Simulation summary

Q: What does HSE06-D3//r2SCAN+rVV10 give for SbEt3 adsorbed on α-cristobalite SiO2(101) with 4.9 single silanols per nm² (molecularly adsorbed at 0.61 per nm²) (remark: the same calculation in r2SCAN+rVV10 missed its lab check)?
A: The binding energy to the surface (negative if bound) is -0.81 eV.

Task: estimate the PBE0-D3(BJ) result for gaseous [MoBr5]2 (remark: a ground state's spin is unsure).
Answer: shortest center-to-ligand Mo-Br distance 2.403 Å, maximum Mo-Br distance between the central atom and its ligands 2.679 Å, intrinsic atomic orbital charge on the central Mo 0.99 e, Bader charge of the central Mo atom 1.81 e and intramolecular distance between the two central atoms 4.007 Å

Task: estimate the HSE06 result for an interstitial O2 molecule in amorphous InGaZnO4 of low density (5.24 g/cm³) (at a site beside a void where it rests at charge 0 as a triplet O2 molecule, with O bonded to no metal, and O bonded to no metal) (remark: a learned potential made the glass; not checked against measurements, and a related check on crystals missed; one site in one model).
Answer: defect correlation energy U_eff 0.14 eV

Q: What does PBE0-D3(BJ)/SMD//B3LYP-D4 with no outer waters give for the aqueous conversion of [Ta(SO4)2(OH)(H2O)3] (dodecahedral, singlet, ligand bound by 4 sulfuryl O) to [Ta(SO4)2(OH)(H2O)4] (pentagonal bipyramidal, singlet, ligand bound by 2 sulfuryl O) (balanced by liquid water; ligand, in any protonation state: sulfate) (remark: not checked against measurements)?
A: The standard Gibbs free energy change at 25 °C is 2.2 kJ/mol.

Q: What does LAK on r2SCAN geometries give for an In atom (bonded to 5 O; 3.46 Å from the defect) at an O vacancy holding one H (charge +1; as H on metal; the missing O was bonded to 1 In, 1 Ga and 1 Zn; nearest metals Ga at 1.9 Å, Zn at 2.3 Å, In at 2.6 Å, Zn at 3.0 Å and In at 3.5 Å) in amorphous mixed oxide of indium, gallium and zinc in the atomic proportions 4:2:3 (remark: such values missed their lab check, which had only other elements; a learned potential made the glass)?
A: The nuclear quadrupole interaction constant C_Q(¹¹⁵In) is -150 MHz.

Q: What does harmonic transition-state theory on rev-vdW-DF2 give for the reaction Ru(acac)* → Ru(CH3C(O)CC(CH3)O)* + H* on Ru/Si-terminated CsCl-type RuSi(110) (acac: acetylacetonate) (remark: this method missed its lab check on barriers; the barrier may be too low, as DFT didn't follow the whole path)?
A: The 200 °C forward rate constant, log10(k/s⁻¹) is 3.3, the 300 °C forward rate constant, log10(k/s⁻¹) is 4.8, the 400 °C forward rate constant, log10(k/s⁻¹) is 5.9 and the common logarithm of the rate constant of the back reaction in s⁻¹ per site, at 300 °C and unit coverages is 5.2.

Q: What does r2SCAN+rVV10 give for La,F-codoped polar orthorhombic HfO2 (Pca2₁) with La on 6.25% of cation sites and F on 3.12% of anion sites (zero external stress, single Hf30La2O62F2 SQS cell, concerted ferroelectric switching via tetragonal geometry) (remark: the tetragonal structure is distorted)?
A: The V/N_cation at the transition state is 34.11 Å³ and the calculated E_gap (at the transition state) is 5.1 eV.

Q: What does RPBE//r2SCAN+rVV10 give for the reaction As2(g) → As2* (adsorption of a growth species) on bare GaAs(110) (periodic surface cell, 1.35 nm²) (remark: not checked against measurements)?
A: The adsorption energy (negative values indicate binding) is -0.52 eV.